Sc2MnRh3 (Cmmm), (100) surface, 6.5 Å film; r²SCAN+rVV10; theoretical bandgap energy: 0.0 eV
lanthanum indium oxide La4In2O (I4/mmm); HSE03; theoretical bandgap energy: 0.0 eV
calcium aluminum gallium oxide Ca4AlGa3O10 (C2); N12-SX; theoretical bandgap energy: 4.6 eV
zirconium platinum germanide ZrPt7Ge2 (I4/mmm), (100) slab, 6.0 Å thick layer; HSE; theoretical bandgap energy: 0.0 eV